DFT results

crystal	space group	system	functional	remark	result
MnPdN$_2$	I-42d	-	r2SCAN	doubtful: the cell's symmetry or starting geometry may have kept it from a lower structure	electronic density of states near the Fermi level (within about 0.2 eV) 0.777 states/eV per atom
PtSi$_4$	Ccce	under an applied pressure of 7.5 GPa	WC	-	electronic density of states near the Fermi level (within about 0.2 eV) 0.115 states/eV per atom
Ta2Cu	Fmmm	on the lattice of Ta2Au	r2SCAN	-	electronic density of states near the Fermi level (within about 0.2 eV) 0.731 states/eV per atom; ⟨v$_F$⟩ 4.729 10⁵ m/s
Ta$_2$TiSi$_2$C$_5$	P3m1	under an applied pressure of 20 GPa	HSE06	-	electronic density of states near the Fermi level (within about 0.2 eV) 0.230 states/eV per atom